Computed values

Calculations on HfTa₆TeO₂₀ in #115 with hybrid DFT (HSE06) yield a net magnetization of 0.00 μB per atom.